First-principles data

Crystal; Space group; Case; Functional; Calculated band gap [eV]; measured
Al2Cd2Ga; P2/m; -; HSE; 0.0; -
Cu4LaPt; P-6m2; on the lattice of SrPtCu4; HISS+SOC; 0.0; -
AlPSi; R3m; +2.25% biaxial strain in the (11-20) plane; GGA-PBEsol; 0.8; -
AuIn2SbTe2; I-4m2; -; LAK; 0.0; -
C2N2TiV3; I4/mmm; -; HSE12s; 0.0; -
Fr5CuO2Te; P4/mmm; -1% biaxial strain in the (110) plane; HSE; 1.5; -
ordered AgAlSe0.5S1.5; C2; -; HSE; 2.9; -
CdMgTe3Zn; P2; -; LAK; 1.5; -
YHBrI; P63mc; -2% uniaxial strain along [0001]; revTPSS; 3.4; -
ZrVBr6; P-31m; -; HSE06+D3(BJ); 2.4; -
CuNiSn; P4/nmm; -; r²SCAN; 0.0; -
HfPtSe2Te2; Cm; -; HSE06+D3(BJ); 0.0; -
ordered In0.8Al0.2As0.8Sb0.2; R3m; -; HSE; 0.5; -
ordered Si0.5Ge0.5; Imm2; -2.4% biaxial strain in the (001) plane; TASK; 0.4; Si0.5Ge0.5 (alloy, amorphous): optical gap = 1.45 eV (film, hydrogenated a-Si,Ge:H, about 50 at.% Ge, glow discharge, Tauc plot)
Ga2Al2B3P7; Imm2; -; GGA-PBEsol; 0.5; -
CaCu2Pt; R3m; -; HISS; 0.0; -